DFT results

(101) surface of α-cristobalite SiO₂ with 4.9 Q³ silanols per nm², reaction O-SiH2(NEt2)* + NH2 → O-SiH2(NEtCHMe)* + NH3 (hydrogen abstraction by a radical; following O-H* + SiH2(NEt2)2 → O-SiH2(NEt2)* + HNEt2; the grafted Si is bonded to one O of the surface), simulation cell of area 1.63 nm² | transition-state theory on HSE06-D3(BJ)//r2SCAN+rVV10 with a ωB97M-V cluster correction (remark: not checked against measurements; depends by tenths of an eV on whether the radical is hydrogen-bonded; depends on whether the radical takes a hydrogen bond) | log10 of the rate constant of crossing the barrier in s⁻¹ (from the adsorbed state, 300 °C) 8.8 | log10 of the rate constant of crossing the barrier in s⁻¹ (from the adsorbed state, 400 °C) 9.4
hydroxylated α-Al₂O₃(0001) slab carrying 15.3 bridging OH groups per square nanometre, reaction O-H* + In(NMe2)3 → O-In(NMe2)2* + HNMe2 (first ligand exchange), simulation cell of area 1.37 nm² | transition-state theory on rev-vdW-DF2//r2SCAN+rVV10 (remark: r2SCAN+rVV10 missed its lab check on barriers; a barrierless path may exist; the products lie above the transition state) | log10 of the rate constant of crossing the barrier in s⁻¹ (from the adsorbed state, 100 °C) 7.5 | log10 of the rate constant of crossing the barrier in s⁻¹ (from the adsorbed state, 200 °C) 8.6 | log10 of the rate constant of crossing the barrier in s⁻¹ (from the adsorbed state, 300 °C) 9.4 | log10 of the rate constant of crossing the barrier in s⁻¹ (from the adsorbed state, 400 °C) 9.9